Compound & Space group & System & Functional & Result \\
\hline
Sr$_{2}$AuCu$_{3}$Sn$_{4}$ & P$\bar{4}$m2, #115 & - & optPBE-vdW & DOS within ~0.4 eV of E$_{F}$ 0.427 states/eV per atom \\
ScHfPt$_{4}$Si$_{2}$ & Amm2, #38 & - & WC & DOS within ~0.4 eV of E$_{F}$ 0.344 states/eV per atom \\
Nb$_{5}$Se$_{4}$ & I4/m, #87 & Si$_{Nb}$ center (7-fold site), substituted fraction x = 1/15 & r2SCAN+SOC & DOS within ~0.4 eV of E$_{F}$ 0.489 states/eV per atom \\
HfN & P6$_{3}$/mmc, #194 & - & HSE06 & DOS within ~0.4 eV of E$_{F}$ 0.199 states/eV per atom \\
hcp Ag & P6$_{3}$/mmc, #194 & Pd$_{Ag}$ center, substituted fraction x = 1/36 & r²SCAN & DOS within ~0.4 eV of E$_{F}$ 0.281 states/eV per atom \\
ZrTiN2 & P4mm & Mo substituting for Zr (site 4 of 4), 25% Mo & LDA & DOS within ~0.4 eV of E$_{F}$ 0.496 states/eV per atom \\
Ni4Ag3In3 & P-3m1 & neutral Ni interstitial, 30-atom cell & optB86b-vdW & DOS within ~0.4 eV of E$_{F}$ 0.570 states/eV per atom \\
YRu$_{2}$GeP & I4mm, #107 & - & HSE06 & DOS within ~0.4 eV of E$_{F}$ 0.284 states/eV per atom \\
rock-salt TiN & - & Ce$_{Ti}$ center, substituted fraction x = 1/16 & r²SCAN & DOS within ~0.4 eV of E$_{F}$ 0.414 states/eV per atom \\
MgScPd$_{6}$ & P4/mmm, #123 & neutral v$_{Mg}$ center, 32 atoms/cell & PBEsol & DOS within ~0.4 eV of E$_{F}$ 0.873 states/eV per atom \\
TiNbSe$_{4}$ & C2/m, #12 & - & r²SCAN & DOS within ~0.4 eV of E$_{F}$ 0.420 states/eV per atom \\
ThSi2-type YSi2 & I41/amd & Lu substituting for Y, 1 in 10 & r²SCAN & DOS within ~0.4 eV of E$_{F}$ 0.398 states/eV per atom \\
Ta3W2N5 & Amm2 & - & r²SCAN & DOS within ~0.4 eV of E$_{F}$ 0.341 states/eV per atom \\
PdPtSi2 & Pmn21 & - & PBEsol & DOS within ~0.4 eV of E$_{F}$ 0.262 states/eV per atom; Hill-averaged shear modulus G$_{H}$ 75.36 GPa; VRH Young's modulus 198.9 GPa; maximum zone-centre phonon frequency ω$_{max}$ of the modelled cell 402.0 cm-1; enthalpy of mixing ΔH$_{mix}$ from the Pnma end members PtSi and PdSi -10.41 meV per atom; Poisson's ratio (Hill) 0.320 \\
awaruite (Ni$_{3}$Fe) & - & Nb$_{Fe}$ center, substituted fraction x = 1/8 & r2SCAN+rVV10 & DOS within ~0.4 eV of E$_{F}$ 0.593 states/eV per atom; spin polarization around the Fermi energy -52.84 %; total spin moment per cell 37.69 μ_B; largest single-site spin moment (m$_{max}$) 3.293 μ_B \\
BaPdCu5P2 & P4/mmm & - & r2SCAN+SOC & DOS within ~0.4 eV of E$_{F}$ 0.329 states/eV per atom \\